{"compound": "β-Si3N4(10-10) slab terminated by 4.5 NH2 and 4.5 NH per square nanometer of surface", "system": "N atom (in C6H18HfN3; bonded to 2 C and Hf; one of 3 alike) of the adsorbed product of the step N-H* + Hf(NMe2)4 → N-Hf(NMe2)3* + HNMe2, coverage 0.76 per nm²", "method": "r2SCAN ΔSCF on r2SCAN+rVV10 geometries", "remark": "not checked against measurements; the product may have lower forms", "core-level N 1s binding-energy shift (relative to N bonded to 2 C and Hf in gaseous Hf(NMe2)4) [eV]": -1.41, "initial-state part of the N 1s shift (relative to N bonded to 2 C and Hf in gaseous Hf(NMe2)4) [eV]": -0.53, "final-state (screening) part of the N 1s shift (relative to N bonded to 2 C and Hf in gaseous Hf(NMe2)4) [eV]": -0.88}
{"compound": "α-cristobalite SiO2(101) with 4.9 single silanols per nm²", "system": "N atom (in C6H18N3Zr; bonded to 2 C and Zr; one of 3 alike) of the adsorbed product of the step O-H* + Zr(NMe2)4 → O-Zr(NMe2)3* + HNMe2, coverage 0.61 per nm²", "method": "r2SCAN ΔSCF on r2SCAN+rVV10 geometries", "remark": "not checked against measurements; the product may have lower forms", "core-level N 1s binding-energy shift (relative to N bonded to 2 C and Zr in gaseous Zr(NMe2)4) [eV]": 0.28, "initial-state part of the N 1s shift (relative to N bonded to 2 C and Zr in gaseous Zr(NMe2)4) [eV]": 0.77, "final-state (screening) part of the N 1s shift (relative to N bonded to 2 C and Zr in gaseous Zr(NMe2)4) [eV]": -0.49}
{"compound": "amorphous HfO2 with 6.7 OH groups/nm²", "system": "N atom (in C11H24HfN3; bonded to H, 2 C and Hf; donating an H bond to O) of reacted HfCp(NMe2)3 (split into C9H17HfN2 (on O) and C2H7N (with H from the slab, with no bond to the surface)), coverage 0.84 per nm²", "method": "PBEsol ΔSCF on r2SCAN+rVV10 geometries", "remark": "not checked against measurements; one small patch, and a learned potential made the glass; other products may be lower", "core-level N 1s binding-energy shift (relative to N bonded to 2 C and Hf in gaseous HfCp(NMe2)3) [eV]": 0.34}
{"compound": "sinoite (disilicon dinitride oxide)", "system": "H_{i}-Al_{Si} complex, charge 0, atom: N with 1 H at 1.03 Å, 2 Si at 1.78 to 1.79 Å and 1 Al at 1.96 Å, 1.0 Å from the defect", "method": "r2SCAN ΔSCF", "remark": "such values missed their lab check", "core-level N 1s binding-energy shift (relative to the perfect crystal) [eV]": 1.81, "initial-state part of the N 1s shift (relative to the perfect crystal) [eV]": 1.54, "final-state (screening) part of the N 1s shift (relative to the perfect crystal) [eV]": 0.27}
{"compound": "bare Ir(111)", "system": "N atom (in C2H6NSi; bonded to 2 C and Si) of reacted SiH3(NMe2) (split into C2H6NSi (on Ir) and 3 × H (on Ir)), coverage 0.98 per nm²", "method": "RPBE ΔSCF on r2SCAN+rVV10 geometries", "remark": "not checked against measurements; other products may be lower", "core-level N 1s binding-energy shift (relative to N bonded to 2 C and Si in gaseous SiH3(NMe2), after adding the adsorbate-free surface's work function) [eV]": -0.31}
{"compound": "Ru(0001) with a quarter monolayer of atomic oxygen adsorbed at hcp hollows in a (2×2) arrangement", "system": "N atom (bonded to 2 C and Mo, and to Ru of the surface; one of 2 alike) of intact adsorbed Mo(NMe2)4, coverage 0.99 per nm²", "method": "RPBE ΔSCF on r2SCAN+rVV10 geometries", "remark": "not checked against measurements; partly dissociated, with a bond stretched by over 18%", "core-level N 1s binding-energy shift (relative to N bonded to 2 C and Mo in gaseous Mo(NMe2)4, after adding the adsorbate-free surface's work function) [eV]": -0.14}
{"compound": "bare RuAl(110)", "system": "N atom (bonded to 2 C and Hf, and to Ru of the surface; one of 2 alike) of intact adsorbed HfCp(NMe2)3, coverage 1.00 per nm²", "method": "RPBE ΔSCF on r2SCAN+rVV10 geometries", "remark": "not checked against measurements; partly dissociated, with a bond stretched by over 18%; at best metastable, as a reacted form is lower", "core-level N 1s binding-energy shift (relative to N bonded to 2 C and Hf in gaseous HfCp(NMe2)3, after adding the adsorbate-free surface's work function) [eV]": 0.22}
{"compound": "wurtzite gallium mononitride", "space_group": "P63mc, #186", "system": "point defect As_{Ga}, charge +2, atom: N with 1 As at 1.83 Å and 3 Ga at 2.04 to 2.05 Å, 1.8 Å from the defect", "method": "r2SCAN ΔSCF", "remark": "such values missed their lab check", "core-level N 1s binding-energy shift (relative to the perfect crystal) [eV]": 1.86, "initial-state part of the N 1s shift (relative to the perfect crystal) [eV]": 1.94, "final-state (screening) part of the N 1s shift (relative to the perfect crystal) [eV]": -0.08}
{"compound": "bare amorphous InGaZnO4", "system": "N atom (in C6H18N3Ti; bonded to 2 C and Ti) of reacted Ti(NMe2)4 (split into C6H18N3Ti (on O and Zn) and C2H6N (on Ga)), coverage 0.86 per nm²", "method": "r2SCAN ΔSCF on r2SCAN+rVV10 geometries", "remark": "not checked against measurements; one small patch, and a learned potential made the glass; other products may be lower", "core-level N 1s binding-energy shift (relative to N bonded to 2 C and Ti in gaseous Ti(NMe2)4) [eV]": 1.74, "initial-state part of the N 1s shift (relative to N bonded to 2 C and Ti in gaseous Ti(NMe2)4) [eV]": 2.62, "final-state (screening) part of the N 1s shift (relative to N bonded to 2 C and Ti in gaseous Ti(NMe2)4) [eV]": -0.88}
{"compound": "CoSi2(111) without adsorbates, its outer trilayer consisting of one Co plane between two Si planes", "system": "N atom (bonded to 3 C, and to Si of the surface) of intact adsorbed NMe3, coverage 0.91 per nm²", "method": "PBEsol ΔSCF on r2SCAN+rVV10 geometries", "remark": "not checked against measurements", "core-level N 1s binding-energy shift (relative to N bonded to 3 C in gaseous NMe3, after adding the adsorbate-free surface's work function) [eV]": 1.03}
{"compound": "amorphous Al2O3 with 7.2 OH per nm²", "system": "N atom (bonded to C and N, and to Al of the surface) of intact adsorbed 1,2,4-triazole, coverage 0.90 per nm²", "method": "HSE06 ΔSCF on r2SCAN+rVV10 geometries", "remark": "not checked against measurements; one small patch, and a learned potential made the glass; the surface is metastable, as it has a lower form", "core-level N 1s binding-energy shift (relative to N bonded to C and N in gaseous triazole) [eV]": 0.27}
{"compound": "rutile SnO2", "space_group": "P42/mnm", "system": "N on O's site next to Nb on Sn's site, charge 0, atom: N with 1 Nb at 1.86 Å and 2 Sn at 2.08 to 2.11 Å, part of the defect", "method": "r2SCAN ΔSCF", "remark": "such values missed their lab check", "core-level N 1s binding-energy shift (relative to N on O's site at charge -1) [eV]": 1.11, "initial-state part of the N 1s shift (relative to N on O's site at charge -1) [eV]": 1.23, "final-state (screening) part of the N 1s shift (relative to N on O's site at charge -1) [eV]": -0.12}